First-principles data

alpha-GaN, point defect Moᵢ, charge +1, spin 1/2, about C3v symmetry, nucleus: Ga with 4 N at 1.93 to 1.95 Å, 3.78 Å from the atom with the most spin, mean of 3 alike; r2SCAN on HSE06 geometries (remark: the isotropic part lacks core polarization; in a test radical the isotropic part was over 25% off the all-electron value); ⁶⁹Ga isotropic hyperfine coupling: 27.3 MHz; axial hyperfine coupling constant b of ⁶⁹Ga (with A∥ = a + 2b): 1.89 MHz
β-Ga₂O₃, (Be_Ga + Hᵢ) complex, charge +1, spin 1/2, on the Ga site with 4 O at a mean 1.84 Å, about C1 symmetry, nucleus: Ga with 6 O at 1.91 to 2.11 Å, 2.11 Å from the atom with the most spin; r2SCAN on HSE06 geometries (remark: the isotropic part lacks core polarization; in a test radical the isotropic part was over 25% off the all-electron value); ⁶⁹Ga isotropic hyperfine coupling: -36.1 MHz; axial hyperfine coupling constant b of ⁶⁹Ga (with A∥ = a + 2b): -0.65 MHz